When the (110) face of Mg1 Sb2 Sn1 (I-42d) is calculated with r2SCAN+rVV10, the surface energy γ is 0.61 J m⁻².
We ran DFT-r2SCAN on the (011) face of In1 K2 Nb1 O5 (Ima2) and found that its surface energy γ is 0.64 J m⁻².
We ran DFT-r2SCAN on the (01-1) face of Ag15 B1 Cd8 Ge7 Se32 Zn1 (P1) and found that its surface energy γ is 0.28 J m⁻².
When the (20-3) surface of Ta2WN5 (C2/m) is calculated with DFT-r2SCAN, the surface energy γ is 1.01 J m⁻².
When the (31-3) face of In5 Te1 (Cm) is calculated with DFT-r2SCAN, the surface energy γ is 0.30 J m⁻².
When the (201) face of As2 Hf1 O8 Sr1 (C2/m) is calculated with DFT-r2SCAN, the surface energy γ is 0.78 J m⁻².
We ran DFT-r2SCAN on the (211) face of Ca1 Fe3 O12 Ti4 (Im-3) (remark: perhaps lowered by a distortion) and found that its surface energy γ is 1.14 J m⁻².
When the (010) surface of NaSr(BF4)(SO4) (Pmmn) is calculated with DFT-r2SCAN, the surface energy γ is 0.23 J m⁻².